Computed values

Crystal & Symmetry & Case & Theory & Calculated bandgap energy [eV] \\
\hline
V$_{3}$W$_{3}$Mo$_{2}$ & Immm & (010) surface, 10.9 Å film & HSE06 & 0.00 \\
TiIr$_{2}$Ga & I4/mmm & - & PBEsol & 0.00 \\
Zn2OSe & I-42d & - & HSE12 & 2.14 \\
ordered W$_{0.5}$Mo$_{0.5}$Ge$_{2}$ & P4/mmm & (110) surface, 9.3 Å film & HSE06 & 0.00 \\
Sc$_{4}$Ag$_{2}$InAl & R-3m & (10-10) surface, 5.6 Å film & r2SCAN & 0.00 \\
YCo2BGe & I4mm & (100) surface, 7.4 Å film & HSE06 & 0.00 \\
IrAg$_{2}$CuAl$_{4}$ & P3m1 & (11-20) surface, 10.5 Å film & HSE06 & 0.00 \\
SrCuInSe$_{3}$ & P2$_{1}$/m & (010) surface, 6.1 Å film & r²SCAN+D3(BJ)-ATM & 1.17 \\
ordered GaP$_{0.5}$Sb$_{0.5}$ & Pmn2$_{1}$ & - & HSE12 & 0.84 \\
Co$_{2}$Pd$_{2}$Ni$_{5}$ & - & film with its surfaces parallel to the (100) planes, about 10 Å thick (on the ordered crystal's own axes), with Pt for the outermost Co & HSE06 & 0.00 \\
CaGa$_{2}$SiN$_{4}$ & I-42m & (100) surface, 7.4 Å film & GW (G0W0 from r²SCAN) & 1.58 \\
FeCo$_{2}$ & C2/m & (001) surface, 7.9 Å film & SOGGA & 0.00 \\